[r2SCAN] Sc3Co2Ge4 (C2/m): calculated E_gap = 0.00 eV
[HSE06] monoclinic Cl5 Li1 Na1 Pu1 (C2/c, no. 15): calculated E_gap = 3.51 eV
[HSE06] monoclinic Ac2 As2 N2 U1 (C2/m, no. 12): calculated E_gap = 1.28 eV
[r²SCAN+rVV10] tetragonal Au1 Br8 Tl5 (I-4, no. 82): calculated E_gap = 0.29 eV
[r2SCAN] tetragonal Cr5 Ge2 Mo1 (P-4m2, no. 115): calculated E_gap = 0.00 eV
[HSE06] monoclinic K2 O3 Zn2 (P21/c, no. 14): calculated E_gap = 3.15 eV
[r2SCAN] rhombohedral Ba2 S6 Ta1 Ti1 (R-3m, no. 166): calculated E_gap = 0.28 eV
[HSE06] monoclinic Ir1 K2 O6 Rb3 (C2/m, no. 12): calculated E_gap = 1.03 eV
[HSE06] Ag2ZrF6 (P42/mnm): calculated E_gap = 4.39 eV
[HSE06] SrCaH2Cl2 (P4mm): calculated E_gap = 5.00 eV
[HSE06] Na2LiRhO4 (P2/m): calculated E_gap = 2.08 eV
[r2SCAN] RbHg3F7 (C2/m): calculated E_gap = 1.69 eV